First-principles data

1. β-carborundum, lead substitutional on silicon, neutral charge state: DFT (r2SCAN) Pb–C distance to the 4 nearest C neighbors 2.15 Å, harmonic lead–carbon stretch constant for the 4 closest carbon atoms 11.5 eV/Å²